Computed values

Formula  Symmetry  System  Method  Remark  Work function Φ [eV]
Na2KSb  -  slab cut parallel to the (110) plane, around 8 angstroms thick, outermost sodium swapped out for silver  HSE06  -  3.61
Au3V2  P4/nmm  (110) slab, thickness t = 4.6 Å  PBEsol  not the ground state  4.72
NiIr4Y5  P4/mmm  (101) slab, thickness t = 9.8 Å  HSE06  -  3.46
GeSiC  Cm  (010) slab, thickness t = 8.3 Å  HSE06  doubtful: the cell may not be fully relaxed  4.41
Ag2Au6Ge  Cmmm  (010) slab, thickness t = 14.1 Å  LDA  -  5.26
Mo5V2  C2/m  (001) slab, thickness t = 13.6 Å  vdW-DF3-opt1  -  3.99
Li3UO4  I4/mmm  (100) surface, 6.7 Å film  r²SCAN  doubtful  2.11
Ta2HfN  P4/nmm  (100) slab, thickness t = 4.9 Å  r²SCAN  -  3.51
TaRu2Ge  -  (100) film, about 8 Å thick (on the ordered crystal's own axes)  LDA  -  4.78
SrNi2Ga2  -  (101) film, about 12 Å thick (on the ordered crystal's own axes), with Al for the outermost Ga  r²SCAN  -  4.18
BiInSe2  R-3m  (10-10) slab, thickness t = 8.5 Å  HSE06  doubtful  3.87
RaTe  -  (110) film, about 13 Å thick, with Cd for the outermost Ra  r²SCAN  -  5.65
Ti2NbCN2  I4mm  (100) surface, 7.6 Å film  r²SCAN  -  3.17
NiPdTaTe3  -  ultrathin sheet  v2-sregTM  -  4.66
La3Cu  Imm2  (100) surface, 3.6 Å film  HISS  -  2.89
SnVSe4  -  ultrathin sheet  r²SCAN  -  5.82
VMoO5 (vanadyl molybdate)  Cm  (010) slab, thickness t = 9.3 Å  r²SCAN  -  5.04
NbCu2  P63/mmc  (10-10) surface, 4.2 Å film  HSE06  -  3.77
SnCuSb  P3m1  (11-20) slab, thickness t = 6.1 Å  r²SCAN  -  4.50
TiFeP  P-62m  (10-10) surface, 10.2 Å film  PBEsol  -  3.77
AlTaTiN  P-6m2  (11-20) slab, thickness t = 4.5 Å  HSE12s+SOC  -  3.71
Nb3HfCN2  Imm2  (010) slab, thickness t = 11.1 Å  N12  -  3.00
CuBaTeO6  P312  (11-20) slab, thickness t = 5.1 Å  r²SCAN  -  7.22
Bi2HgSn2  P-1  (100) slab, thickness t = 8.8 Å  HSE06  -  4.31